Q: What does SOGGA give for the point defect P<sub>Se</sub> in CdZn<sub>7</sub>S<sub>7</sub>Se in P3m1 (1 in 4) (remark: doubtful: it includes the strain energy of another functional's geometry)?
A: The substitution energy is 1.4 eV.

Q: What does rVV10 give for the point defect Ge<sub>Te</sub> in 2H-WTe<sub>2</sub> in P6<sub>3</sub>/mmc (1 in 16)?
A: The substitution energy is 1.5 eV.

Task: estimate the DFT (PBEsol) result for the point defect Re<sub>Ta</sub> in TaCr<sub>2</sub> in Fd-3m (1 in 8).
Answer: substitution energy 0.7 eV

Task: estimate the HISS result for Zr2PtGe2 in P4/mbm.
Answer: calculated E<sub>g</sub> 0.0 eV

Task: estimate the r²SCAN+rVV10 result for the point defect V<sub>S</sub><sup>0</sup> (next to 1 Pt and 2 Ti) in TiPtS<sub>2</sub>Se<sub>2</sub> in Pm (24-atom cell).
Answer: maximum displacement of a host atom from its unrelaxed position 0.612 angstrom

Task: estimate the DFT (PBEsol) result for Fe<sub>5</sub>Co<sub>2</sub>Ni<sub>5</sub> in C2/m.
Answer: average distance between Co and its 12 nearest neighbours 2.467 angstrom

Task: estimate the DFT-LDA result for Ge substituting for P (site 1 of 2) in Ga3PAsSb in P3m1 (1 in 8) (remark: doubtful: it includes the strain energy of another functional's geometry).
Answer: substitution energy 0.7 eV

Task: estimate the r2SCAN meta-GGA result for a (11-20) slab of Y<sub>2</sub>Ni<sub>2</sub>Se in R-3m (7.8 Å film).
Answer: density of states within about 0.2 eV of the Fermi energy 0.594 states/eV per atom, maximum local spin moment 0.122 μB and spin polarisation in the vicinity of the Fermi level 6.01 %

Q: What does mBEEF give for the point defect Ge<sub>Sb</sub> (site 1 of 2) in In<sub>4</sub>P<sub>3</sub>Sb in P1 (1 in 4) (remark: doubtful: it includes the strain energy of another functional's geometry)?
A: The substitution energy is 0.6 eV.

Q: What does r²SCAN+D3(BJ) give for the point defect Al<sub>Pt</sub> in TiPtS<sub>4</sub> in P-3m1 (1 in 6)?
A: The lattice parameter a is 3.475 angstrom, the lattice constant c is 21.55 angstrom, the mean dopant-site bond length (CN = 6) is 2.388 angstrom and the atomic volume change ΔΩ/Ω<sub>0</sub> is -1.944 %.

Task: estimate the DFT (PBEsol) result for Cd<sub>2</sub>Zn<sub>3</sub>Hg<sub>3</sub>S<sub>6</sub>Se<sub>2</sub> in P1.
Answer: calculated E<sub>g</sub> 0.4 eV

Task: estimate the r2SCAN meta-GGA result for a neutral Te-on-Ge antisite in Y3GeTe2 in P-3m1 (24-atom cell, from the pure elements).
Answer: E<sub>f</sub> -0.7 eV

Q: What does vdW-DF3-opt1 give for the Ba4AsBr5 (100) surface in Immm (4.9-Å-thick slab) (remark: doubtful: it includes the strain energy of another functional's geometry)?
A: The surface energy is 0.4 J/m^2.

Task: estimate the HSE06 hybrid DFT result for the point defect Hg<sub>Al</sub> in Pt<sub>2</sub>PdAl in P4/mbm (1 in 8).
Answer: substitution energy 3.0 eV

Q: What does DFT (PBEsol) give for the point defect Cu<sub>Au</sub><sup>0</sup> (10-fold site) in CaAu<sub>10</sub>Cu<sub>2</sub> in P-1 (26-atom cell, from the pure elements)?
A: The E<sub>f</sub> is -0.2 eV.

Task: estimate the HSE06 hybrid DFT result for the (001) surface of Ti6CN2 in P42/mnm (13.7 Å film).
Answer: electron work function 3.0 eV